Simulation summary

SiHF2(ads) → SiHF(ads) + F(ads) on the Mo(321) surface; harmonic transition-state theory on RPBE//rev-vdW-DF2; log₁₀ of the forward rate constant k_f (s⁻¹) at 200 °C: 10.4; log₁₀ of the forward rate constant k_f (s⁻¹) at 300 °C: 10.9; log₁₀ of the forward rate constant k_f (s⁻¹) at 400 °C: 11.2; log10 of the reverse rate constant in s⁻¹ at 300 °C, per site at unit coverages: 3.8
dissociation of adsorbed SiHOC(CH3)(CHC(CH3)(O)) into acac* and SiH* on Ru(10-15), acac: acetylacetonate; harmonic transition-state theory on optB88-vdW//rev-vdW-DF2 (remark: the same calculation in rev-vdW-DF2 missed its lab check on barriers; a bond is so stretched that an adsorbate may be little more than its pieces; the saddle has no imaginary mode on a rigid slab; a lower path, on which other bonds change too, may exist; the barrier may be far too high, as the path may not begin at the reactant's lowest pose; the saddle is mainly another motion than the bond's breaking); log₁₀ of the forward rate constant k_f (s⁻¹) at 200 °C: 0.6; log₁₀ of the forward rate constant k_f (s⁻¹) at 300 °C: 2.8; log₁₀ of the forward rate constant k_f (s⁻¹) at 400 °C: 4.3